a-InGaZnO4 model prepared by cooling at 270 K/ps, O atom (neighbours Ga at 1.77 Å (which has 4 O), Ga at 1.79 Å (4 O); 2.89 Å from the defect) at an O vacancy holding one H (charge -1; as H on metal; the missing O was bonded to 2 In and 2 Ga; nearest metals Ga at 1.8 Å, Ga at 2.3 Å, In at 2.5 Å, Zn at 3.4 Å and In at 3.5 Å) by HSE06 on r2SCAN geometries (remark: such values missed their lab check; a learned potential made the glass; the structure isn't a minimum in HSE06; it may ionize in a larger cell; metals trap two of the electrons, and in HSE06 such forms are almost never as stable as charge +1; includes a lasting rearrangement of the glass) -> nuclear quadrupole coupling constant C_Q of ¹⁷O -6.15 MHz, asymmetry parameter of the nuclear quadrupole interaction 0.33